Simulation summary

carbon dioxide [Pbcn, #60] by DFT-LDA → calculated VBM–CBM gap 7.43 eV
WYbMg2O6 [R3, #146] by DFT (PBEsol) (remark: 4f levels left out) → calculated VBM–CBM gap 3.46 eV